alpha-BiB3O6
functional: r2SCAN's bands fitted to HSE06's (with spin-orbit coupling)
band gap of the bands used, in HSE06 with spin-orbit coupling: 4.93 eV

rhombohedral InGeTe3 in No. 148, temperature: 900, bands: hse06, carriers: electrons, doping: 19
functional: r2SCAN's bands fitted to HSE06's (with spin-orbit coupling)
band gap of the bands used, in HSE06 with spin-orbit coupling: 0.95 eV

monoclinic BeP2 in No. 15
functional: r2SCAN's bands fitted to HSE06's (with spin-orbit coupling)
band gap of the bands used, in HSE06 with spin-orbit coupling: 1.53 eV

orthorhombic SiTe in No. 36
functional: r2SCAN's bands fitted to HSE06's (with spin-orbit coupling)
band gap of the bands used, in HSE06 with spin-orbit coupling: 0.91 eV

tetragonal Zn5In2Te8 in No. 119
functional: r2SCAN's bands fitted to HSE06's (with spin-orbit coupling)
band gap of the bands used, in HSE06 with spin-orbit coupling: 1.25 eV

rhombohedral ordered As2Te1.5Se1.5 in No. 160
functional: r2SCAN's bands fitted to HSE06's (with spin-orbit coupling)
band gap of the bands used, in HSE06 with spin-orbit coupling: 0.48 eV

MgSnP2 in I-42d
functional: r2SCAN's bands fitted to HSE06's (with spin-orbit coupling)
band gap of the bands used, in HSE06 with spin-orbit coupling: 2.24 eV

cubic Sr3B2N4 in No. 221
functional: r2SCAN's bands fitted to HSE06's (with spin-orbit coupling)
band gap of the bands used, in HSE06 with spin-orbit coupling: 3.06 eV

rhombohedral In6TeO12 in No. 148
functional: r2SCAN's bands fitted to HSE06's (with spin-orbit coupling)
band gap of the bands used, in HSE06 with spin-orbit coupling: 2.87 eV

wurtzite MgSe
functional: r2SCAN's bands fitted to HSE06's (with spin-orbit coupling)
band gap of the bands used, in HSE06 with spin-orbit coupling: 3.58 eV

tetragonal BaWO4
functional: r2SCAN's bands fitted to HSE06's (with spin-orbit coupling)
band gap of the bands used, in HSE06 with spin-orbit coupling: 6.27 eV

InAl2P3 in Cc
functional: r2SCAN's bands fitted to HSE06's (with spin-orbit coupling)
band gap of the bands used, in HSE06 with spin-orbit coupling: 2.29 eV

monoclinic Sb2TeSe2 in No. 12
functional: r2SCAN's bands fitted to HSE06's (with spin-orbit coupling)
band gap of the bands used, in HSE06 with spin-orbit coupling: 0.56 eV

monoclinic BaSn3S4 in No. 6
functional: r2SCAN's bands fitted to HSE06's (with spin-orbit coupling)
band gap of the bands used, in HSE06 with spin-orbit coupling: 1.20 eV

monoclinic PSe2 in No. 4
functional: r2SCAN's bands fitted to HSE06's (with spin-orbit coupling)
band gap of the bands used, in HSE06 with spin-orbit coupling: 1.64 eV

orthorhombic Cu2ZnSiSe4
functional: r2SCAN's bands fitted to HSE06's (with spin-orbit coupling)
band gap of the bands used, in HSE06 with spin-orbit coupling: 1.64 eV

orthorhombic BaMg2O3 in No. 71
functional: r2SCAN's bands fitted to HSE06's (with spin-orbit coupling)
band gap of the bands used, in HSE06 with spin-orbit coupling: 4.71 eV

Sc2TiO5 in Cmcm, temperature: 900, bands: hse06, carriers: holes, doping: 19
functional: r2SCAN's bands fitted to HSE06's (with spin-orbit coupling)
band gap of the bands used, in HSE06 with spin-orbit coupling: 4.89 eV

tetragonal ordered Mg0.2Zn0.8Te in No. 82, temperature: 900, bands: hse06, carriers: holes, doping: 19
functional: r2SCAN's bands fitted to HSE06's (with spin-orbit coupling)
band gap of the bands used, in HSE06 with spin-orbit coupling: 2.12 eV

low-pressure Mg3BN3
functional: r2SCAN's bands fitted to HSE06's (with spin-orbit coupling)
band gap of the bands used, in HSE06 with spin-orbit coupling: 2.59 eV

Sr4Se3S in R-3m
functional: r2SCAN's bands fitted to HSE06's (with spin-orbit coupling)
band gap of the bands used, in HSE06 with spin-orbit coupling: 2.96 eV

pyrite-type MgSe2
functional: r2SCAN's bands fitted to HSE06's (with spin-orbit coupling)
band gap of the bands used, in HSE06 with spin-orbit coupling: 2.64 eV

tetragonal ZnBeTe2 in No. 115
functional: r2SCAN's bands fitted to HSE06's (with spin-orbit coupling)
band gap of the bands used, in HSE06 with spin-orbit coupling: 2.21 eV

tetragonal Ga2SnTe in No. 122
functional: r2SCAN's bands fitted to HSE06's (with spin-orbit coupling)
band gap of the bands used, in HSE06 with spin-orbit coupling: 0.74 eV

monoclinic BiScSe3 in No. 11
functional: r2SCAN's bands fitted to HSE06's (with spin-orbit coupling)
band gap of the bands used, in HSE06 with spin-orbit coupling: 0.84 eV

Bi4In2S9 in P-3c1
functional: r2SCAN's bands fitted to HSE06's (with spin-orbit coupling)
band gap of the bands used, in HSE06 with spin-orbit coupling: 0.86 eV

half-Heusler LiGaSi
functional: r2SCAN's bands fitted to HSE06's (with spin-orbit coupling)
band gap of the bands used, in HSE06 with spin-orbit coupling: 0.54 eV

rhombohedral AlSiS in No. 166, temperature: 900, bands: hse06, carriers: electrons, doping: 19
functional: r2SCAN's bands fitted to HSE06's (with spin-orbit coupling)
band gap of the bands used, in HSE06 with spin-orbit coupling: 1.47 eV

ZnAlAsS in R3m
functional: r2SCAN's bands fitted to HSE06's (with spin-orbit coupling)
band gap of the bands used, in HSE06 with spin-orbit coupling: 2.20 eV

wurtzite LiCl
functional: r2SCAN's bands fitted to HSE06's (with spin-orbit coupling)
band gap of the bands used, in HSE06 with spin-orbit coupling: 7.39 eV

monoclinic TlBSe3 in No. 9
functional: r2SCAN's bands fitted to HSE06's (with spin-orbit coupling)
band gap of the bands used, in HSE06 with spin-orbit coupling: 1.47 eV

CaSc2Te4 in C2/m, temperature: 300, bands: hse06, carriers: holes, doping: 19
functional: r2SCAN's bands fitted to HSE06's (with spin-orbit coupling)
band gap of the bands used, in HSE06 with spin-orbit coupling: 0.82 eV